LaSBr [P2$_1$/c, monoclinic]
functional: r2SCAN+rVV10
density: 4.72 g/cm³
energy above competing phases: -3 meV/atom
cohesive energy: 5.37 eV/atom
measured: LaSBr (CeSI type, orthorhombic, Pbca): density = 4.72 g/cm³ (X-ray density)